DFT results

Task: estimate the HSE06 on r2SCAN geometries result for Sn-substituted InGaZnO4 (R3m, 25% of the Zn sublattice, 3.1×10²¹ cm⁻³) (layered Ga/Zn ordering, periodically repeated neutral impurities, r2SCAN lattice of the pure host crystal, spin-orbit coupling not included) (remark: not checked against measurements; the valence band edge is ill-defined).
Answer: calculated mean energy of the Sn s level in the gap (above the valence band edge) 3.06 eV, calculated bottom of the Sn s level in the gap (above the valence band edge) 2.87 eV, calculated top of the Sn s level in the gap (above the valence band edge) 3.30 eV, filling of the Sn s level in the gap 100 % and share on Sn of the Sn s level in the gap 32 %